Simulation summary

| Compound | System | Method | Remark | Result |
|---|---|---|---|---|
| α-cristobalite SiO2(101) with 4.9 single silanols per nm² | C atom (in C13H17HfO4; bonded to H, 2 C and Hf; C-C 1.48 to 1.54 Å, C-Hf 2.29 Å) of the adsorbed product of the step O-Hf(MeCp)2(OMe)* + O3 → O-Hf(MeCp)(OMe)(MeCpO3)* (earlier: Hf(MeCp)2Me(OMe) binds at O-H and loses Me as CH4), coverage 0.61 per nm² | r2SCAN+rVV10 | the product may have lower forms | d(C–H) 1.10 Å; height above the topmost non-hydrogen atom of the adsorbate-free surface 2.4 Å |
| bare Ru(0001) | C atom (in C6H5S; bonded to H and 2 C) of reacted PhSH (split into C6H5S (on Ru) and H (on Ru)), coverage 0.99 per nm² | r2SCAN+rVV10 | other products may be lower | d(C–H) 1.09 Å; interatomic distance between bonded C atoms 1.44 Å; height above the topmost non-hydrogen atom of the adsorbate-free surface 2.1 Å |
| hydroxylated ($\bar{1}$11) surface of monoclinic HfO$_{2}$ with 2.3 terminal and 2.3 bridging OH groups per nm² | C atom (in C9H21O3Ti; bonded to 3 H and C; one of 6 alike) of the adsorbed product of the step O-H* + Ti(OiPr)4 → O-Ti(OiPr)3* + iPrOH, surface concentration Γ = 0.76 nm⁻² | r2SCAN+rVV10 | the product may have lower forms | d(C–H) 1.09 Å; interatomic distance between bonded C atoms 1.51 Å; height above the topmost non-hydrogen atom of the adsorbate-free surface 2.0 Å |